1. Au<sub>2</sub>CuY<sub>3</sub> (P-3m1): r2SCAN unscreened plasma energy of free electrons 4.47 eV, least unscreened plasma energy over polarisations 4.32 eV, lowest plasmon 12.01 eV, plasmonic quality −ε1/ε2 at 633 nm 0.72, sunlight absorbed by an opaque piece 38 %, daylight through a 10 nm film 57 %
2. ordered Mg<sub>2.5</sub>Zn<sub>0.5</sub>Cu<sub>2</sub> (P4/mmm): r2SCAN unscreened plasma energy of free electrons 7.84 eV, least unscreened plasma energy over polarisations 7.53 eV, lowest plasmon 12.05 eV, plasmonic quality −ε1/ε2 at 633 nm 1.5, sunlight absorbed by an opaque piece 17 %, daylight through a 10 nm film 22 %
3. Mg<sub>23</sub>La<sub>6</sub>P (Fm-3m): r2SCAN unscreened plasma energy of free electrons 2.07 eV, lowest plasmon 10.87 eV, plasmonic quality −ε1/ε2 at 633 nm 0.78, sunlight absorbed by an opaque piece 33 %, daylight through a 10 nm film 27 %, mean interband ε2 from 800 to 2500 nm 53
4. InY<sub>2</sub>La (Imm2): r2SCAN unscreened plasma energy of free electrons 2.92 eV, least unscreened plasma energy over polarisations 2.25 eV, lowest plasmon 11.81 eV, plasmonic quality −ε1/ε2 at 633 nm 0.10, sunlight absorbed by an opaque piece 41 %, daylight through a 10 nm film 25 %
5. ScNi3Al9 (R32): r2SCAN unscreened plasma energy of free electrons 3.40 eV, least unscreened plasma energy over polarisations 3.15 eV, lowest plasmon 16.18 eV, sunlight absorbed by an opaque piece 47 %, daylight through a 10 nm film 18 %, width of hyperbolic range 0.00 eV
6. Sn<sub>2</sub>Ir<sub>2</sub>Ba (I4/mmm): r2SCAN unscreened plasma energy of free electrons 3.41 eV, least unscreened plasma energy over polarisations 2.79 eV, lowest plasmon 12.40 eV, sunlight absorbed by an opaque piece 50 %, daylight through a 10 nm film 29 %, width of hyperbolic range 0.00 eV
7. Mg2Pd3Zn6 (P-1): r2SCAN unscreened plasma energy of free electrons 6.26 eV, least unscreened plasma energy over polarisations 5.24 eV, lowest plasmon 12.54 eV, plasmonic quality −ε1/ε2 at 633 nm 0.74, sunlight absorbed by an opaque piece 29 %, daylight through a 10 nm film 29 %
8. PtRbGe<sub>2</sub> (Cmcm): r2SCAN unscreened plasma energy of free electrons 3.78 eV, least unscreened plasma energy over polarisations 1.97 eV, lowest plasmon 11.90 eV, sunlight absorbed by an opaque piece 53 %, daylight through a 10 nm film 38 %, width of hyperbolic range 0.00 eV
9. Sn<sub>2</sub>Au<sub>5</sub>Ge<sub>2</sub> (C2/m): r2SCAN unscreened plasma energy of free electrons 4.75 eV, least unscreened plasma energy over polarisations 3.87 eV, lowest plasmon 11.76 eV, plasmonic quality −ε1/ε2 at 633 nm 0.39, sunlight absorbed by an opaque piece 32 %, daylight through a 10 nm film 18 %
10. La2RhPd3Ge4 (P-4m2): r2SCAN unscreened plasma energy of free electrons 4.05 eV, least unscreened plasma energy over polarisations 2.12 eV, lowest plasmon 13.33 eV, plasmonic quality −ε1/ε2 at 633 nm 0.27, sunlight absorbed by an opaque piece 41 %, daylight through a 10 nm film 34 %
11. Ag<sub>5</sub>Cu<sub>2</sub> (I4/mmm): r2SCAN unscreened plasma energy of free electrons 8.73 eV, least unscreened plasma energy over polarisations 8.34 eV, plasmonic quality −ε1/ε2 at 633 nm 5.1, sunlight absorbed by an opaque piece 13 %, daylight through a 10 nm film 53 %, width of hyperbolic range 0.00 eV
12. GaFeRu<sub>2</sub> (Fm-3m): r2SCAN unscreened plasma energy of free electrons 4.19 eV, lowest plasmon 19.98 eV, sunlight absorbed by an opaque piece 39 %, daylight through a 10 nm film 14 %, mean interband ε2 from 800 to 2500 nm 34
13. SnIn<sub>2</sub>Au<sub>3</sub> (Immm): r2SCAN unscreened plasma energy of free electrons 8.58 eV, least unscreened plasma energy over polarisations 8.42 eV, lowest plasmon 9.97 eV, plasmonic quality −ε1/ε2 at 633 nm 1.5, sunlight absorbed by an opaque piece 15 %, daylight through a 10 nm film 17 %
14. Ni<sub>4</sub>Sc<sub>2</sub>YGe<sub>4</sub> (Immm): r2SCAN unscreened plasma energy of free electrons 2.66 eV, least unscreened plasma energy over polarisations 2.03 eV, lowest plasmon 16.72 eV, sunlight absorbed by an opaque piece 50 %, daylight through a 10 nm film 24 %, width of hyperbolic range 0.00 eV
15. DyP (Fm-3m): r2SCAN unscreened plasma energy of free electrons 2.02 eV, lowest plasmon 11.43 eV, sunlight absorbed by an opaque piece 63 %, daylight through a 10 nm film 42 %, mean interband ε2 from 800 to 2500 nm 7.8
16. InPdRhTi (F-43m): r2SCAN unscreened plasma energy of free electrons 3.71 eV, lowest plasmon 12.81 eV, sunlight absorbed by an opaque piece 46 %, daylight through a 10 nm film 29 %, mean interband ε2 from 800 to 2500 nm 32